DFT results

Crystal & Symmetry & Case & Functional & Remark & Result \\
\hline
rutile TiO2 & P42/mnm & Os on Ti's site, charge +3, spin 1/2, about D2h symmetry, nucleus: O with 3 Ti at 1.93 to 2.00 Å, 3.5 Å from the atom with the most spin, mean of 4 alike & DD-PBE0 on HSE06 geometries & - & ¹⁷O isotropic hyperfine coupling constant -0.10 MHz; uniaxial hyperfine constant b of the oxygen-17 nucleus (A∥ = a + 2b) -0.77 MHz; local spin population from Voronoi analysis 0.003 electrons \\
A-La$_{2}$O$_{3}$ & - & silicon–germanium defect pair (Si$_{La}$–Ge$_{La}$), charge +1, spin 1/2, about C1 symmetry, nucleus: O with 1 Ge at 1.87 Å and 5 La at 2.76 to 3.01 Å, 1.87 Å from the atom with the most spin & DFT-HSE06 & this charge is never the stable one & ¹⁷O isotropic hyperfine coupling constant -47.1 MHz; uniaxial hyperfine constant b of the oxygen-17 nucleus (A∥ = a + 2b) -22.2 MHz; oxygen-17 quadrupole coupling constant (QCC) -4.61 MHz; η$_{Q}$ 0.01; local spin population from Voronoi analysis 0.135 electrons; s-orbital spin population in the atom's PAW sphere 0.006 electrons \\
monoclinic HfO$_{2}$ & - & tungsten–carbon defect pair (W$_{Hf}$–C$_{O}$), charge +1, spin 1/2, on the O site with 4 Hf at a mean 2.20 Å, about C1 symmetry, nucleus: O with 1 W at 1.96 Å and 2 Hf at 2.15 to 2.16 Å, 2.62 Å from the atom with the most spin & PBEsol on HSE06 geometries & this charge is never the stable one & ¹⁷O isotropic hyperfine coupling constant -8.32 MHz; uniaxial hyperfine constant b of the oxygen-17 nucleus (A∥ = a + 2b) -5.32 MHz; oxygen-17 quadrupole coupling constant (QCC) -2.72 MHz; local spin population from Voronoi analysis 0.033 electrons \\
monoclinic Ga$_{2}$O$_{3}$ & - & lithium–hafnium defect pair (Li$_{Ga}$–Hf$_{Ga}$), charge 0, spin 1/2, on the Ga site with 6 O at a mean 2.00 Å and the Ga site with 6 O at a mean 2.00 Å, about C1 symmetry, nucleus: O with 2 Ga at 1.80 to 1.81 Å and 1 Li at 1.98 Å, 2.91 Å from the atom with the most spin & DD-PBE0 on HSE06 geometries & - & ¹⁷O isotropic hyperfine coupling constant -8.69 MHz; uniaxial hyperfine constant b of the oxygen-17 nucleus (A∥ = a + 2b) -5.48 MHz; oxygen-17 quadrupole coupling constant (QCC) 5.79 MHz; local spin population from Voronoi analysis 0.030 electrons \\
ordered Hf$_{0.5}$Zr$_{0.5}$O$_{2}$ & Pc & hafnium-site chromium (Cr$_{Hf}$), polar orthorhombic phase, Hf and Zr in alternate (001) planes, charge +1, spin 1/2, about C1 symmetry, nucleus: O with 1 Cr at 1.83 Å, 1 Hf at 2.09 Å and 1 Zr at 2.24 Å, 1.83 Å from the atom with the most spin & PBEsol on HSE06 geometries & may be spin-contaminated & ¹⁷O isotropic hyperfine coupling constant 3.34 MHz; uniaxial hyperfine constant b of the oxygen-17 nucleus (A∥ = a + 2b) -5.37 MHz; oxygen-17 quadrupole coupling constant (QCC) -3.23 MHz; local spin population from Voronoi analysis 0.008 electrons \\
alpha-Al$_{2}$O$_{3}$ & - & germanium–carbon defect pair (Ge$_{Al}$–C$_{Al}$), charge -1, spin 1/2, about C3 symmetry, nucleus: O with 4 Al at 1.89 to 2.00 Å, 2.67 Å from the atom with the most spin, mean of 3 alike & DD-PBE0 on HSE06 geometries & this charge is never the stable one & ¹⁷O isotropic hyperfine coupling constant -37.3 MHz; uniaxial hyperfine constant b of the oxygen-17 nucleus (A∥ = a + 2b) -6.49 MHz; oxygen-17 quadrupole coupling constant (QCC) 2.13 MHz; local spin population from Voronoi analysis 0.051 electrons \\
ZnO & - & zinc-site iridium (Ir$_{Zn}$), charge +2, spin 1/2, about Cs symmetry, nucleus: O with 3 Zn at 2.01 to 2.03 Å and 1 Ir at 2.07 Å, 2.07 Å from the atom with the most spin & r2SCAN on HSE06 geometries & sensitive to the k-mesh; rough, as it's sensitive to the k-mesh; in a test radical the isotropic part was over 25% off the all-electron value & ¹⁷O isotropic hyperfine coupling constant -3.08 MHz; uniaxial hyperfine constant b of the oxygen-17 nucleus (A∥ = a + 2b) -1.82 MHz \\
monoclinic ZrO$_{2}$ & P2$_{1}$/c & niobium–hafnium defect pair (Nb$_{Zr}$–Hf$_{Zr}$), charge -1, spin 1, about C1 symmetry, nucleus: O with 2 Zr at 2.01 to 2.09 Å and 1 Nb at 2.14 Å, 2.14 Å from the atom with the most spin & PBEsol on HSE06 geometries & - & ¹⁷O isotropic hyperfine coupling constant 3.58 MHz; uniaxial hyperfine constant b of the oxygen-17 nucleus (A∥ = a + 2b) -1.15 MHz; oxygen-17 quadrupole coupling constant (QCC) -1.46 MHz; local spin population from Voronoi analysis 0.069 electrons \\